First-principles data

| Compound | Symmetry | System | Method | Remark | Result |
|---|---|---|---|---|---|
| Sr₄AsBiO | I4mm, No. 107 | on the lattice of Sr4PBiO | r²SCAN+D3(BJ) | - | mean clamped-ion dielectric constant 7.349; isotropically averaged refractive index n(λ → ∞) 2.711 |
| Ba₂Zn₄Bi₃P | C222, No. 21 | +3% biaxial strain in the (001) plane, other dimensions held | PBEsol | doubtful | density of states within about 0.2 eV of the Fermi energy 0.253 states/eV per atom; strain-induced change in total energy 16.01 meV atom⁻¹ |
| RuPtAl₂ | P4/mmm, No. 123 | - | MACE-MPA-0 (machine-learned potential) | without LO-TO splitting | highest phonon wavenumber at q = 0 (without LO–TO splitting) 302 cm⁻¹ |
| ordered NbSe₁.₅Te₀.₅ | P6̄m2, No. 187 | - | r²SCAN+rVV10 | - | a-axis length 3.507 Å; c lattice constant 26.59 Å; crystal density 6.456 g/cm³; avg. NN distance rNN 2.653 Å |
| ZrGeS₃Te | P3m1, No. 156 | - | HSE06 | - | computed band gap Eg 0.00 eV |
| alpha-MnSe | Fm3̄m, No. 225 | - | TPSS | not the ground state | density of states within about 0.2 eV of the Fermi energy 0.407 states/eV per atom; mean carrier speed at the Fermi energy 4.980 10⁵ m/s; spin polarization near EF 11.73 %; largest atomic spin magnetic moment 4.334 Bohr magnetons |
| ZrNb₂N₃ | R32, No. 155 | - | HSE06 | - | computed band gap Eg 0.00 eV |
| Zn₆S₅Se | C222, No. 21 | - | r2SCAN | - | a-axis length 5.436 Å; cell parameter along the b axis 16.30 Å; c lattice constant 5.435 Å; crystal density 4.356 g/cm³; avg. NN distance rNN 2.344 Å |